First-principles data

## Ni3In2 [Fddd, #70]
DFT-PBEsol results
V/N: 14.6 Å³/atom

## HfPdAg [I4mm, #107], -1% [110] uniaxial strain
hybrid DFT (HSE06) results
density of states within about 0.2 eV of the Fermi energy: 0.257 states/eV per atom
Fermi velocity averaged over the Fermi surface: 7.261 10⁵ m/s

## C6H8N2O2 [P21/c], +2.4% biaxial strain in the (001) plane, other dimensions held
r2SCAN+D4 results
remark: doubtful: the cell may not be fully relaxed
effective mass of electrons: 2.76 m_e

## LiCu3ZrTe4 [P-43m], +3.6% shear strain between [001] and [110]
r2SCAN-L results
calculated minimum direct band gap: 1.861 eV

## LaFeCN [P4/nmm], at 20 GPa
DFT (LDA) results
density of states within about 0.2 eV of the Fermi energy: 0.378 states/eV per atom

## LaAlS3 [R-3c, #167], +1.5% [1-100] uniaxial strain
MN15 results
remark: doubtful: the cells may differ in a second way, such as a distortion that only some of them made, so their differences needn't come from the stated change
calculated energy gap: 4.09 eV

## MgPb3S2Se2 [R-3m]
DFT (r2SCAN) results
V/N: 25.7 Å³/atom

## Cd2Zn4S5Te [P3], -3% biaxial strain in the (0001) plane
DFT (r2SCAN) results
out-of-plane strain ε⊥ for the (0001) orientation: 2.104 %

## Ag2CoAl3 [P3m1]
DFT-PBEsol results
remark: doubtful
density of states within about 0.2 eV of the Fermi energy: 0.544 states/eV per atom

## LiBGeS4 [I-4]
DSH results
calculated minimum direct band gap: 4.672 eV

## Ti4MoIr3 [I4/mmm, #139]
vdW-DF-cx results
lowest zone-centre optic mode frequency (negative when imaginary): 102.1 cm⁻¹

## La2Pt4InCd3 [P-4m2, #115]
DFT (r2SCAN) results
calculated energy gap: 0.00 eV

## Cu3AsSeS3 [Aem2, #39]
MACE-MPA-0 (machine-learned potential) results
V/N: 19.4 Å³/atom

## La2NiTiO6 [R-3]
DFT-PBEsol results
remark: not the ground state
calculated energy gap: 0.93 eV

## C10H10Cl2CdN6O2 [P-1, #2], (001) plane strained biaxially by +1.2%
rVV10 results
remark: doubtful
effective mass of electrons: 3.78 m_e

## Fe2PtCu2Ni2 [C2/m, #12]
PBEsol+DMFT results
calculated energy gap: 0.00 eV